First-principles data

r²SCAN+rVV10 gives a scandium trialuminide (100)/strontium dialuminate (100) stack (remark: this method failed a lab check: work of separation) an ideal work of separation of 0.94 J/m^2. r²SCAN+rVV10 gives a silver zinc tin sulfide (001)/tungsten trioxide (001) stack an ideal work of separation of 0.35 J/m^2, a closest atomic contact across the interface of 2.29 Å and a dipole potential step across the interface of -1.33 eV. r²SCAN+rVV10 gives the silicon carbide (10−10) (4H type)/rhodium(001) interface (remark: this method failed its lab check) an ideal work of separation of 4.02 J/m^2, a work of adhesion (capped at twice the metal surface energy) of 4.02 J/m^2 and a contact angle θ of 72 degrees. r²SCAN+rVV10 predicts that Cmcm LaRh(010) on Pnma TiSi(110) has an ideal work of separation of 2.02 J/m^2, a closest atomic contact across the interface of 2.38 Å and a V_CPD of -1.38 eV. r²SCAN+rVV10 predicts that In(101) on BN(0001) (layered boron nitride structure) (remark: this method failed its lab check) has an ideal work of separation of 0.32 J/m^2, a work of adhesion (capped at twice the metal surface energy) of 0.32 J/m^2 and a contact angle θ of 112 degrees. In experiments on In on BN (cubic), the work of adhesion is 0.3 J/m² (1273 K, liquid metal, wetting angle). r²SCAN+rVV10 gives I4mm BaSrTi2O6(100) [perovskite (110)] on I-42d AgInS2(110) an ideal work of separation of 0.86 J/m^2, a closest atomic contact across the interface of 2.09 Å and a dipole potential step across the interface of -1.63 eV. r²SCAN+rVV10 predicts that an yttrium antimonide (100)/barium nickelate (11-20) stack (remark: this method failed a lab check: work of separation) has an ideal work of separation of 1.83 J/m^2. r²SCAN+rVV10 predicts that a zirconium disilicide (001)/trigonal silicon nitride (10-10) stack (remark: this method failed a lab check: work of separation) has an ideal work of separation of 2.28 J/m^2.